Ti6VRh5 in C2/m, Ni substituting for Rh (next to 4 Rh, 8 Ti and 2 V), 1 in 15 / HSE06 (remark: doubtful: the cell isn't fully relaxed) / D(E) averaged from about 0.4 eV below to about 0.4 eV above EF: 0.501 states/eV per atom
hexagonal Mg₂FeGa₃ intermetallic in P6₃/mmc / HSE06 / D(E) averaged from about 0.4 eV below to about 0.4 eV above EF: 0.243 states/eV per atom / DOS spin polarization near EF: -11.08 % / largest local spin magnetic moment μ_spin: 2.676 μB
orthorhombic ordered ZnSe₀.₅Te₀.₅ in Pmm2 / r2SCAN / unit-cell parameter a: 4.171 Å / lattice constant b: 12.54 Å / lattice constant c: 5.863 Å
trigonal ordered Cd₀.₅Hg₀.₅Se₀.₇₅Te₀.₂₅ in P3m1, neutral Hg-on-Cd antisite (next to 1 Se and 3 Te), supercell of 32 atoms / r2SCAN50 / computed widest gap in the density of states around EF: 2.238 eV / computed highest occupied to lowest unoccupied eigenvalue gap: 2.238 eV
orthorhombic francium zinc iodide FrZnI₃(010) in Cmc2₁, film thickness 22.1 Å / mBEEF / computed band gap Eg: 3.7 eV
rhombohedral TiCoAl₂ intermetallic in R3̄m / r2SCAN+rVV10 / net magnetization: 0.5 Bohr magnetons per atom
orthorhombic Y₅ScRh₃Pd₃ intermetallic in Imm2 / r2SCAN / cell volume per atom: 20 Å³ per atom
hexagonal Zr₄InC₂Se in P6̄m2 / TM / D(E) averaged from about 0.4 eV below to about 0.4 eV above EF: 0.255 states/eV per atom
orthorhombic HfZrBi intermetallic in Pnma, Mg atom occupying a Bi lattice site, 1 in every 8 substituted / r2SCAN / ΔE_sub: 1.9 eV
monoclinic LaPtGeSi in P2₁/m / PET-OMat-S (machine-learned potential) / VRH shear modulus G: 50.57 GPa / modulus of elasticity (Hill average): 130.2 GPa / Hill-averaged Poisson ratio: 0.287 / longitudinal sound velocity vl (polycrystalline): 4.389 km/s / polycrystalline shear wave velocity: 2.399 km/s / ΘD (elastic): 290.8 K
orthorhombic ordered Mg₁.₅Cd₀.₅SnO₄ in Imm2 / HSE06 / unit-cell parameter a: 6.142 Å / lattice constant b: 6.297 Å / lattice constant c: 8.767 Å
hexagonal ordered V₂In₀.₅Al₀.₅C in P6̄m2, Ga atom occupying an In lattice site, 1 in every 4 substituted / LDA / D(E) averaged from about 0.4 eV below to about 0.4 eV above EF: 0.614 states/eV per atom
orthorhombic ScGe₂ (scandium digermanide) in Cmcm, (001) surface plane, film thickness 5.7 Å / MACE-MPA-0 (machine-learned potential) / E_surf: 1.1 J m⁻²
monoclinic barium cadmium titanium selenide BaCdTiSe₄ in P2₁/m / HSE06 / computed band gap Eg: 2.2 eV
monoclinic ordered BaGeAs₀.₅P₁.₅ in C2 / CAM-B3LYP (remark: doubtful: it includes the strain energy of another functional's geometry) / enthalpy of mixing ΔH_mix from the I4̄2d end members BaGeP₂ and BaGeAs₂: 1.677 meV per atom
orthorhombic lanthanum bismuth aluminum oxide LaBiAl₂O₆ in Imm2, Ti atom occupying a Bi lattice site, 1 in every 4 substituted / LDA (remark: doubtful: it includes the strain energy of another functional's geometry) / ΔE_sub: -3.2 eV